First-principles data

Ba2AlAsO6 in Fm-3m / PBEsol / enthalpy of formation -2.42 eV per atom
NbMo2Pt in Ama2 / PBEsol / Debye temperature (elastic) 369.2 K
lead metaniobate in C2/m / r²SCAN / density 6.071 g/cm3 / avg. NN distance r_NN 1.942 Å / lattice parameter a 10.01 Å / b 3.859 Å / lattice parameter c 7.572 Å / β angle of the conventional unit cell 113.8 deg [lab value: PbNb2O6 (phase not stated): density 6.6 g/cm³ (298 K)]
Sr4PBiO in I4mm / MACE-MPA-0+D3(BJ) (machine-learned potential) (remark: without LO-TO splitting) / highest optical phonon frequency at Γ 302 cm-1